Crystal  Space group  Case  Method  Remark  Result
Rh2MnY2  #71  -  MS2  -  magnetization M 0.88 μ_B/atom
Al2Pt2Rh  #65  -  PET-OMat-S (machine-learned potential)  -  cell volume per atom 14.8 Å³/atom
TiPdAu  Cmme  2 + 2 superlattice  r2SCAN  -  cell volume per atom 16.1 Å³/atom
FeMnTa8P2  #89  1 + 1 superlattice  optB86b-vdW  doubtful: it includes the strain energy of another functional's geometry  ΔHf -0.39 eV per atom
FeNbZr  #123  1 + 1 superlattice  MACE-MPA-0 (machine-learned potential)  -  ΔHf -0.03 eV per atom
RuCoFeCr  #25  4 + 4 superlattice  r2SCAN  doubtful  magnetization M 0.64 μ_B/atom
La2MgCN  #65  1 + 1 superlattice  PBEsol  -  cell volume per atom 19.6 Å³/atom
Pt5Sn  Cmmm  -  r2SCAN  -  ΔHf -0.24 eV per atom
Pd2Lu2Li2SiGe  #156  3 + 3 superlattice  TPSS  doubtful: it includes the strain energy of another functional's geometry  ΔHf -0.75 eV per atom
InAlCu2V2  #99  1 + 1 superlattice  r2SCAN  -  cell volume per atom 14.3 Å³/atom
W3Ta  #71  -  r2SCAN  -  lattice parameter a 3.200 Å; unit-cell parameter b 4.519 Å; unit cell dimension c 9.065 Å; density ρ 18.56 g/cm3; avg. NN distance rNN 2.754 Å; average distance between W and its 8 nearest neighbours 2.767 Å
SnZnS2  -  sheet  r2SCAN+rVV10  doubtful  electron affinity (EA) 3.22 eV
CeAuGe  P63mc  -  MVS  doubtful: the cells may be in different spin or electronic states, so their differences needn't come from the stated change  magnetization M 0.34 μ_B/atom
AlCoRuNb  #216  -  PBEsol  -  lattice parameter a 6.024 Å; density ρ 8.504 g/cm3; avg. NN distance rNN 2.609 Å; average distance between Nb and its 8 nearest neighbours 2.609 Å
Zn4Au4LuYMg2  #13  2 + 2 superlattice  PBEsol  -  cell volume per atom 18.2 Å³/atom
GaRuSc  #74  -  PBEsol  -  DOS within ~0.4 eV of EF 0.736 states/eV per atom; GH 62.23 GPa; Hill-averaged Young's modulus 164.1 GPa; Hill-averaged Poisson ratio 0.319; vL (polycrystal) 5.605 km s⁻¹; vt (polycrystal) 2.893 km s⁻¹